Computed values

| Crystal | Symmetry | Functional | Enthalpy of formation [eV per atom] |
|---|---|---|---|
| Al₂InPSb₂ | Imm2, No. 44 | PET-OMat-S (machine-learned potential) | -0.23 |